First-principles data

## Pca2_1 ZrO₂ (001) slab in vacuum (6 cation layers), polarization along c, 1×2 surface cell, positive and negative polar surfaces bearing 2 OH⁻ and 2 H⁺ respectively, Sm-doped (2 on Zr sites, with 1 O vacancy, per 53 Å² cell), dopants in the surface cation layer on the positive side
r2SCAN+rVV10 results
remark: this method missed its lab check; includes a lasting rearrangement of the host; the doped film is only metastable with the dopants in the middle; includes a rearrangement of a face with the dopants in the middle
segregation energy relative to the film midplane, with E_seg < 0 meaning segregation is favourable: -0.411 eV per Sm

## freestanding (001)-oriented monoclinic Hf₀.₅Zr₀.₅O₂ (P21/c) thin film with a thickness of 6 cation layers, 2×1 cell with Hf and Zr in alternating planes, unpassivated surfaces, 2 Sm replacing Hf and 1 O vacancy per 53-Å² cell, dopants in cation layer 2 counted from the side with the lower vacuum level before doping
LDA on r2SCAN+rVV10 geometries results
remark: the same calculation in r2SCAN+rVV10 missed its lab check; includes a rearrangement of a face with the dopants in the middle
segregation energy relative to the film midplane, with E_seg < 0 meaning segregation is favourable: 0.031 eV per Sm